First-principles data

With LAK, we obtain for AsPdSe (P2<sub>1</sub>3) (r2SCAN-optimized geometry) a product ρλ of resistivity and mean free path (constant mean free path) of 18.7 ×10⁻¹⁶ Ω m².
Calculations on L12 Al3Zr(111) with a flat, clean surface (simulation cell covering 116 Å² of surface) with r²SCAN (remark: not checked against measurements) yield a fraction of reflected electrons that keep their in-plane wavevector of 1 and a fraction of electrons reflected into another band of 0.23.
With one-shot HSE06 on r2SCAN+rVV10 orbitals and geometries, we obtain for a freestanding ZrO<sub>2</sub> membrane with (112) faces and 3 cation layers, derived from the tetragonal P42/nmc polymorph (hkl relative to a 3.6 Å × 3.6 Å × 5.2 Å cell, unpassivated, symmetry enforced) (remark: not checked against measurements; keeps its phase only while its symmetry is held; the k-mesh can miss a band edge) an electron affinity (from the bulk band edge, mean of both faces) of 1.41 eV.
Calculations on an ordered monolayer of the phosphonic acid C4H11O3P (R-PO(OH)2 → RPO3H* + ½ H2, R = butyl) on clean cobalt (0001) surface with rev-vdW-DF2 (remark: this kind of calculation missed its lab check) yield a packing density with the lowest energy per molecule (out of 3.17, 3.81 and 4.76) of 4.76 molecules/nm².
Calculations on the reaction [C4H9O3P]H* + Hf(MeCp)2Me(OMe) → [C4H9O3P]Hf(MeCp)2(OMe)* + CH4 (Hf(MeCp)2Me(OMe) = methoxo(methyl)bis(methylcyclopentadienyl)hafnium) at a full inhibitor layer of butylphosphonic acid (bound by BuPO3H2 → PC4H10O3* + ½ H2; 5.4 per nm²), less one molecule per cell, on pristine Cu(111) (A = 1.48 nm² per cell) with rev-vdW-DF2//r2SCAN+rVV10 (remark: not checked against measurements; the reference layer relaxed to a lower form) yield a transition-state energy (relative to the separated reactants) of 2.07 eV, an activation barrier (from the adsorbed state) of 2.60 eV, a reaction energy (from the separated reactants to the adsorbed products) of 1.39 eV and a reaction energy (from the separated reactants to the separated products) of 0.95 eV.
Calculations on an O atom (of a hydroxyl; neighbours In at 2.20 Å (which has 5 O), In at 2.21 Å (6 O), In at 2.38 Å (6 O); H at 1.009 Å; 1.01 Å from the defect) at interstitial H (charge +1; as a hydroxyl; nearest metals In at 2.6 Å, In at 2.6 Å, In at 2.8 Å, In at 2.9 Å and In at 3.1 Å) in amorphous InGaZnO_x (In/Ga/Zn molar ratio 3/1/1) with r2SCAN with a full core hole (remark: such values missed their lab check; a learned potential made the glass) yield a shift of the onset of the O K-edge absorption (relative to the same atom without the defect) of 1.95 eV and a shift of the centroid of the O K-edge absorption (relative to the same atom without the defect) of 1.26 eV.
Calculations on an La atom inserted into amorphous WN (geometry-optimized from the largest cavities, site average) with RPBE on r2SCAN geometries (remark: the same calculation in r2SCAN missed its lab check; a learned potential made the glass; a lower path may be missing; other atoms move most in some hops; some hops end in hardly any well; single hops understate the barrier to diffusion) yield a barrier of the easiest single hop of 2.67 eV and a solution energy at the easiest hop's saddle (against bulk La) of 1.44 eV.
Calculations on Zn-site Cd in zincite (OZn) (charge state 0, defect concentration 1×10²⁰ cm⁻³, orientational average) with r2SCAN + T-matrix and Boltzmann transport (remark: this method missed its lab check) yield a lattice thermal conductivity at 300 K (with only the defect's mass change) of 41.7 W/(m K) and a lattice thermal conductivity at 300 K (with only the defect's force-constant change) of 40.5 W/(m K).
With r2SCAN ΔSCF, we obtain for a Mo atom (bonded to 10 Mo at 2.57 to 3.19 Å and 1 Hf at 3.52 Å; in the electrode's outer plane) in a stack of Mo(110)–monoclinic HfO<sub>2</sub>(010)–Mo(110) junction with O added at an areal density of 5.6 nm⁻² (remark: atoms' shifts narrowly missed their lab check; one small model of the interface) a core-level Mo 3d5/2 binding energy (from the Fermi level, calibrated to one measured line) of 227.77 eV and a core-level Mo 3d binding-energy shift (relative to the mean line inside the electrode) of -0.37 eV.
With B2GP-PLYP-D3(BJ)//ωB97X-D3(BJ), we obtain for gaseous CoCp(CO) (name: carbonyl(cyclopentadienyl)cobalt) a vertical ionization energy of 7.96 eV.
With HSE06 on r2SCAN geometries (VASP), we obtain for calcium on a gallium site at a coherent twin boundary (CTB) on (111) in AsGa (F-43m) (ortho-twin, in the -1 charge state) (remark: not checked against measurements; uncertain by about 0.005 eV from the potential step across the fault) a segregation energy (on the site nearest the fault plane, negative if bound, from the side of the polar fault on which the guest's energy is lower) of -0.066 eV and a segregation energy (on the lowest site near the fault, negative if bound, from the side of the polar fault on which the guest's energy is lower) of -0.100 eV.
With LAK, we obtain for CaInPd (Pnma) (after r2SCAN structural relaxation, unit cell with b < a < c) a product ρλ of resistivity and mean free path (constant mean free path, along a) of 20.2 ×10⁻¹⁶ Ω m², a product ρλ of resistivity and mean free path (constant mean free path, along b) of 11.4 ×10⁻¹⁶ Ω m², a product ρλ of resistivity and mean free path (constant mean free path, along c) of 25.5 ×10⁻¹⁶ Ω m² and a product ρλ of resistivity and mean free path (constant mean free path, from the conductivity's mean over directions) of 17.0 ×10⁻¹⁶ Ω m².
Calculations on Rh(CH<sub>2</sub>CHCH<sub>2</sub>) on Rh(111) with rev-vdW-DF2 yield a shortest bond from adsorbate Rh to surface Rh of 2.47 Å, a longest Rh-C bond length within the adsorbate of 2.15 Å, a C-H bond length within the adsorbate of 1.09 Å and a C-C bond length within the adsorbate of 1.42 Å.
With B3LYP-D4/C-PCM, we obtain for the first transition state in the aqueous cleavage of the Si-C bond of Si(OH)3-CH2SiH3 (a cluster model of SiC or SiCO) by water (helped by ethylenediamine) (3 further explicit waters, etchant at 1 mol/L, associative path; at this point: Si-O forms and H transfer) a Si-C distance (bond to the leaving group) of 1.879 Å, a magnitude of the imaginary frequency of 242 cm-1, a Si-O distance (forming bond) of 1.959 Å and an angle between the forming bond and the bond to the leaving group of 88 degrees.
Calculations on the gas-phase ion-pair formation e⁻ + EtPO3H2 → CH3CHP(O)(OH)2⁺ (rearranged) + H⁻ + e⁻ (parent molecule: ethylphosphonic acid) with CCSD(T)//ωB97X-D3(BJ) (remark: not checked against measurements) yield a thermochemical threshold energy at 0 K of 9.85 eV.
Calculations on an In atom (bonded to 6 O; to 5 O without the defect; 2.85 Å from the defect) at interstitial H (charge +1; as a hydroxyl; nearest metals Zn at 2.3 Å, In at 2.7 Å, In at 2.7 Å, In at 2.8 Å and Zn at 3.0 Å) in a-InGaZnO<sub>4</sub> obtained at a quenching rate of 3 K ps⁻¹ with r²SCAN (remark: such values missed their lab check, which had only other elements; a learned potential made the glass) yield a quadrupole coupling C_Q of ¹¹⁵In of -193 MHz and a field-gradient asymmetry η of 0.74.
With ωB97M-V//ωB97X-D3(BJ), we obtain for PbO⁺ → O⁺ + Pb (gas phase) (remark: not checked against measurements; unsure, as CCSD(T) disagrees; an atom's spin-orbit lowering may be too small) a dissociation energy at 0 K of 8.69 eV.
Calculations on Ga-site Cu in hexagonal GaN (1×10²⁰ defects per cm³ in the -1 charge state, 1 unpaired spin each, without phonon-carrier scattering, isotropic average) with r2SCAN + T-matrix and Boltzmann transport (remark: this method missed its lab check on dopants that give free carriers; leaves out scattering by the defect's spin or reorientation) yield a lattice thermal conductivity at 300 K (with only the defect's mass change) of 236 W/(m K).
With PBEsol + Kubo-Greenwood, we obtain for a-Co<sub>80</sub>Si<sub>20</sub> (melt-quenched, begun with parallel moments, atoms at rest) (remark: this method missed its lab check on glasses; a learned potential made the glass) a residual resistivity of one spin channel alone (spin parallel to the starting moments) of 140 μΩ cm and a residual resistivity of one spin channel alone (spin antiparallel to the starting moments) of 270 μΩ cm.
Calculations on a short-circuited metal-insulator-metal stack (metal: Pt(111), insulator: wurtzite Al<sub>0.67</sub>Sc<sub>0.33</sub>N(0001)) (8 cation planes thick, ordered alloy with zigzag chains of the rarer cation, fcc Pt strained to fit the film, abrupt single-domain model, with 1/3 H added for each outermost cation at its top interface, polarized toward the top interface) with PBEsol on r2SCAN+rVV10 geometries (remark: not checked against measurements) yield an out-of-plane electric field in the film (negative if it opposes the polarization) of 1.4 MV/cm.
With r2SCAN+rVV10, we obtain for RuAl(110) slab, initially bare, with Cl surface coverage of 12.0 atoms per square nanometre (surface area of 1.00 nm² per cell) (remark: a rebuilt layer, which a real surface needn't reach; r2SCAN+rVV10's magnetism here may be an artefact) a number of broken back bonds in the cell of 9.
With r2SCAN+rVV10, we obtain for tetragonal (P42/nmc) Hf0.5Zr0.5O2 with Ti on 6.25% of the cation sites (clamped to the polar phase's (001) plane at -1% biaxial strain, in its own lowest orientation, one quasi-random Hf15Zr15Ti2O64 cell) (remark: this method missed its lab check; functionals disagree widely) a mean static permittivity (at fixed strain) of 46.9, a static permittivity normal to the film (at fixed strain, with its fourfold axis in the film's plane) of 67.9, a lowest principal static permittivity (at fixed strain) of 18.1, a middle principal static permittivity (at fixed strain) of 49.7 and a highest principal static permittivity (at fixed strain) of 72.9.
Calculations on Ga-site Li in β-Ga<sub>2</sub>O<sub>3</sub> (C2/m) (4-coordinate Ga site, mean Ga–O bond length 1.84 Å, spin-only moments 3 μB (charge +1) and 2 μB (charge 0), charge 0 in a higher-lying local minimum) with r²SCAN (remark: the spin is unsure; the host also self-traps holes; such energies were too low in their lab check) yield a vertical photoionization energy (hole release from charge +1) of 0.95 eV.
Calculations on the reaction [C2H5O]* + Hf(NMe2)4 → NMe2* + [C2H5O]Hf(NMe2)3 (Hf(NMe2)4 = tetrakis(dimethylamido)hafnium) at a full inhibitor layer of ethanol (bound by EtOH + OH* → C2H5O* + H2O; 5.9 per nm²), less one molecule per cell, on amorphous HfO<sub>2</sub> surface with an OH density of 6.7 nm⁻² (A = 1.19 nm² per cell) with rev-vdW-DF2//r2SCAN+rVV10 (remark: not checked against measurements; one patch of a glass that a learned potential made) yield a reaction energy (from the separated reactants to the adsorbed products) of -0.44 eV and a reaction energy (from the separated reactants to the separated products) of 0.27 eV.
With HSE06 ΔSCF on r2SCAN+rVV10 geometries, we obtain for a C atom (bonded to 3 H and C) of intact adsorbed EtOH on clean Si(100)-p(2×2) surface with asymmetric dimers (surface coverage 0.85 nm⁻²) a core-level C 1s binding energy (from the vacuum level of the adsorbate-free surface, calibrated to one measured line) of 291.03 eV.
Calculations on the gas-phase reaction AlMe3 + HF → AlMe2F + CH4 with CCSD(T)//PBE0-D3(BJ) (remark: not checked against measurements; the reactants first form a complex; the barrier from the reactants' complex may be much higher) yield an activation enthalpy at 298 K (one step, from separated reactants) of -22.0 kJ/mol.
Calculations on an ordered monolayer of the thiol C10H5F17S (R-SH → RS* + ½ H2, R = 1H,1H,2H,2H-perfluorodecyl) on bare Ru(0001) (2.65 molecules per nm², 1 per cell) with BEEF-vdW on rev-vdW-DF2 geometries (remark: this kind of calculation missed its lab check; such changes were mostly too negative) yield a change in work function on coating of -0.86 eV.
With HSE06, we obtain for interstitial C near the interface of SiO2 on the polar faces of 4H-SiC (0.6 Å into the amorphous SiO2 from interface 2, the C face, (000-1), of 4H-SiC against SiO2, bonded to 1 C + 2 O at charge +2, bonded to 1 C + 1 H + 1 O + 1 Si at charge -2) (remark: one site in one model; one charge is only metastable; includes a wider rearrangement of the stack; this method missed its lab check) a transition level above valence band of amorphous SiO2 (0/-1) of 5.92 eV and a transition level below conduction band of amorphous SiO2 (0/-1) of 1.55 eV.
Calculations on an O atom (bonded to 2 Si at 1.62 Å with an angle of 153°; 5.3 Å into the amorphous SiO2 from the interface) in a stack of nitrided SiO2 on Si0.75Ge0.25(110) strained to Si with HSE06 (remark: one small model of the interface) yield an intrinsic-atomic-orbital (IAO) charge of O (ground state) of -0.91 e.
Calculations on a Zn atom (bonded to 4 O; 3.30 Å from the defect) at interstitial H (charge +1; as a hydroxyl; nearest metals Ga at 2.4 Å, In at 2.7 Å, In at 2.7 Å, Ga at 3.0 Å and Zn at 3.3 Å) in amorphous InGaZnO_x (In/Ga/Zn molar ratio 1/3/2) with LAK on r2SCAN geometries (remark: such values missed their lab check; a learned potential made the glass) yield a quadrupole coupling C_Q of ⁶⁷Zn of 17.9 MHz.
Calculations on 4-atom aluminum cluster on the (110) surface of molybdenum (best structure from the search, no reaction with the substrate) with r2SCAN+rVV10 (remark: this method missed its lab check) yield a binding energy per atom against isolated adatoms (positive if bound) of 0.32 eV, an energy to detach one atom as an isolated adatom of 0.54 eV, an energy per atom relative to the bulk metal of -0.79 eV, a binding energy per atom against free atoms (positive if bound) of 4.53 eV and an energy to split into adsorbed clusters of 2 and 2 atoms of 0.54 eV.
With HSE06, we obtain for a Se substitutional in cubic diamond (C) (most stable configuration of each charge state) a lowest principal value of the elastic dipole (positive if it expands the crystal) (charge 0) of 14.3 eV, a middle principal value of the elastic dipole (positive if it expands the crystal) (charge 0) of 49.4 eV and a highest principal value of the elastic dipole (positive if it expands the crystal) (charge 0) of 49.4 eV.